1. a C dangling bond (backed by three Si) near the interface of SiO2 on the polar faces of 4H-SiC (model 3), 0.9 Å into the 4H-SiC from interface 2, the C face, (000-1), of 4H-SiC against SiO2: TASK (remark: one site in one model; the same calculation in HSE06 failed its lab check) transition level above valence band of 4H-SiC (0/-1) 1.36 eV